cubic perovskite cadmium titanate; PBEsol; formation energy: -2.17 eV per atom [lab value: CdTiO3 (phase not stated): formation enthalpy -1231 kJ/mol (298 K)]
Ag2 Au5 [R-3m]; HSE06; density of states within about 0.2 eV of the Fermi level: 0.237 states/eV per atom
TaTi2Se4Te2 [P3m1], +2% biaxial strain in the (0001) plane; rMS-RPBEl (remark: doubtful: the average over energy may be far from the value at the Fermi level itself, and can even change the other way); density of states within about 0.2 eV of the Fermi level: 0.731 states/eV per atom
Co3 Mn1 Ni2 Pt2 [P-4m2], pressure: 12 GPa; r2SCAN+rVV10; net magnetic moment: 1.42 μB per atom
Cu2SnBi [P-3m1], P-3m1 order with 25% unlike pairs; PBEsol; density of states within about 0.4 eV of the Fermi level: 0.372 states/eV per atom
Bi3 I1 O4 [P4/mmm]; vdW-DF3-opt2; elastic constant C13: 34.66 GPa; elastic constant C33: 74.95 GPa; elastic constant C44: 27.16 GPa; Poisson's ratio (Hill average): 0.274; longitudinal speed of sound in a polycrystal: 3.574 km/s; transverse speed of sound in a polycrystal: 1.993 km/s
Ge2 Nb1 Si2 W1 [C2/m], +0.8% isotropic strain within the (001) plane; LDA; density of states within about 0.2 eV of the Fermi level: 0.260 states/eV per atom; energy relative to the unstrained cell: 2.248 meV/atom; mean in-plane stress, positive in tension: 3.210 GPa
Cl2 Rb1 [I4/mmm], +3% isotropic strain within the (110) plane; r2SCAN; volume: 37.5 Å³ per atom
Al4 Ge1 O10 Zr1 [Amm2]; HSE06; computed smallest direct gap: 5.846 eV; hole mass (harmonic mean over directions): 1.299 m_e
Cd3 S1 Se5 Zn3 [P3m1]; PBEsol; computed smallest direct gap: 0.575 eV
Br4 C4 S3 [P-1]; rVV10; bulk modulus: 15 GPa
Sn1 Ta3 [Pm-3n]; PET-OMat-S (machine-learned potential); longitudinal speed of sound in a polycrystal: 3.926 km/s; transverse speed of sound in a polycrystal: 1.565 km/s; elastic Debye temperature: 198.4 K
Cd2 S3 Se3 Zn4 [P1]; PET-OMAD-S (machine-learned potential); bulk modulus: 64 GPa
Pb2Zn3S2Se3 [Imm2]; B3LYP; volume: 28.4 Å³ per atom
Al5N2PAs2 [R3m], R3m order with 30% unlike pairs; MACE-MPA-0 (machine-learned potential); energy relative to the R3m order with 20% unlike pairs: -7.085 meV/atom
SiI3 (hexaiododisilane) [R-3]; mTASK; computed band gap: 4.59 eV
Pd2Al3 [P63/mmc]; rev-vdW-DF2; computed band gap: 0.00 eV
Nb3 Si2 [P4/mbm], -0.8% isotropic strain within the (100) plane; PBEsol; volume: 15.4 Å³ per atom
In4B3P7 [Imm2]; PET-MAD-S 1.6 (machine-learned potential); bulk modulus: 94 GPa
Al1 In1 Sc4 Si4 [P4/m]; r2SCAN+rVV10; density of states within about 0.2 eV of the Fermi level: 0.329 states/eV per atom
Co3 Rh1 Zr4 [P4/mmm]; MACE-MPA-0 (machine-learned potential); shear modulus (Hill average): 31.11 GPa; Young's modulus (Hill average): 86.53 GPa; elastic constant C11: 178.9 GPa; elastic constant C12: 106.0 GPa; elastic constant C13: 111.3 GPa; elastic constant C33: 172.9 GPa
HgF [I4/mmm], at 0.5 GPa; HSE06+D3 (remark: doubtful: two programs disagree under rev-vdW-DF2); lattice constant c: 10.96 Å; mean distance to the nearest neighbour: 2.147 Å; shortest distance from F to its first shell of neighbours: 2.147 Å; longest distance from F to its first shell of neighbours: 2.147 Å [lab value: HgF (calomel type (D3_1), I4/mmm) at ambient pressure: a = 3.66, c = 10.9 Å]
C12H12O4 [C2/m], pressure: 4.5 GPa; r2SCAN+D3(BJ); volume: 7.2 Å³ per atom
C6 Ta3 Ti2 W1 [P-3m1]; HSE06; volume: 10.5 Å³ per atom